crystal; system; functional; result
gaseous ScCl2(NEt2); name: dichloro(diethylamido)scandium; ωB97M-V//ωB97X-D3(BJ); "N 2p share of the orbital emptied by vertical ionization 67 %; H 1s share of the orbital emptied by vertical ionization 17 %; Sc 3d share of the orbital emptied by vertical ionization 5 %; Cl 3p share of the orbital emptied by vertical ionization 4 %; root-mean-square radius of the orbital emptied by vertical ionization 1.6 Å"
gaseous PMe2(NEtMe); name: (ethylmethylamino)dimethylphosphine; ωB97M-V//ωB97X-D3(BJ); "N 2p share of the orbital emptied by vertical ionization 65 %; C 2p share of the orbital emptied by vertical ionization 15 %; H 1s share of the orbital emptied by vertical ionization 11 %; root-mean-square radius of the orbital emptied by vertical ionization 1.7 Å"
gaseous ScH(NMe2)2; name: bis(dimethylamido)hydridoscandium; ωB97M-V//ωB97X-D3(BJ); "N 2p share of the orbital emptied by vertical ionization 70 %; H 1s share of the orbital emptied by vertical ionization 18 %; Sc 3d share of the orbital emptied by vertical ionization 6 %; root-mean-square radius of the orbital emptied by vertical ionization 1.6 Å"
gaseous ScCl2(NHtBu); name: (tert-butylamido)dichloroscandium; ωB97M-V//ωB97X-D3(BJ); "N 2p share of the orbital emptied by vertical ionization 70 %; Sc 3d share of the orbital emptied by vertical ionization 12 %; C 2p share of the orbital emptied by vertical ionization 11 %; share of the orbital emptied by vertical ionization that lies outside the free atoms' occupied shells 4 %; root-mean-square radius of the orbital emptied by vertical ionization 1.5 Å"